Calculated properties

HSE06 predicts that B2NP (space group P-4m2) has a calculated energy gap of 2.15 eV.
N12 predicts that Cs2KIn2I5 (space group C2/m) has a calculated energy gap of 2.58 eV.
BLYP predicts that Pd2AgZn (space group P4/mmm) has a N(E) within ~0.2 eV of E_F of 0.240 states/eV per atom.
r²SCAN gives Ge6SiC (space group R3m) (ε_[0001] = +0.5%, uniaxial) (remark: without LO-TO splitting) an ω_max(Γ) of 734 1/cm.
PET-OMAD-S (machine-learned potential) gives TiAg2In (space group F-43m) (remark: without LO-TO splitting) an ω_max(Γ) of 206 1/cm.
PET-OMAD-S (machine-learned potential) gives Mg2CdTe3 (space group Cmc21) an average volume per atom of 33.6 Å³ per atom.
r²SCAN predicts that PbRuTeO6 (space group P312) (remark: without LO-TO splitting) has an ω_max(Γ) of 653 1/cm.
PBEsol gives ScIn2GaO6 (space group P-6m2) an average volume per atom of 12.1 Å³ per atom.
PBEsol+DMFT predicts that RuPdGaAl (space group F-43m) has a largest persistent d-electron local moment in the paramagnet of 0.113 Bohr magnetons, a largest instantaneous d-shell magnetic moment of 1.400 Bohr magnetons and a quasiparticle mass renormalization of 1.125.
AM05 gives Rh5Sn3 (space group Cmmm) a N(E) within ~0.2 eV of E_F of 0.561 states/eV per atom.
LDA gives Au5Cu (space group P-62m) a ΔH_f of 0.01 eV/atom.
r²SCAN gives ordered In0.75Al0.25Sb0.75As0.25 (space group Pmm2) (remark: doubtful: the gap is so narrow that the bands may be inverted) a hole effective mass (harmonic mean over directions) of 0.308 m₀.
LDA predicts that VClBr3 (space group Pmn21) has a N(E) within ~0.2 eV of E_F of 0.885 states/eV per atom, a spin polarization P close to the Fermi level of 100 % and a highest spin magnetic moment among all atomic sites of 1.091 Bohr magnetons.
PET-OMat-S+D3(BJ) (machine-learned potential) predicts that zincblende magnesium selenide ((001)-plane biaxial strain: +0.8%) has an E(ε) − E(0) of 0.393 meV per atom and a direction-averaged in-plane stress σ_ip (positive for tension) of 0.300 GPa.
PET-MAD-S 1.6 (machine-learned potential) predicts that Y2NBi (space group P4/nmm) has an average volume per atom of 23.3 Å³ per atom.
r2SCAN+D4 predicts that LaAuZnAl2 (space group I-4m2) has a ΔH_f of -0.61 eV/atom.
PBEsol predicts that TaNiSi (space group C2/m) (remark: without LO-TO splitting) has an ω_max(Γ) of 448 1/cm.
SOGGA predicts that KRbLaYTe4 (space group P2/m) (+1.6% biaxial strain in the (001) plane) has an average volume per atom of 37.3 Å³ per atom.
r²SCAN gives Y4MoAl3 (space group I4/mmm) a ΔH_f of -0.26 eV/atom.
When ZnTiO3 (R-3) is measured, the band gap is 3.1 eV. HSE06 predicts that zinc metatitanate (space group Cmc21) has a calculated minimum direct band gap of 4.131 eV.
HSE06 predicts that SrCaZnAs2 (space group Cmc21) has a calculated energy gap of 1.41 eV.
TPSSh predicts that TiSi4C5 (space group P3m1) has a calculated energy gap of 1.70 eV.
EAM (force field) predicts that Au3Cu5 (space group Cmmm) ((001)-plane biaxial strain: -1.2%) has an average volume per atom of 13.4 Å³ per atom.
HSE06 gives AuCa (space group Cmcm) (remark: doubtful) a mean Fermi velocity ⟨v_F⟩ of 5.277 10⁵ m/s.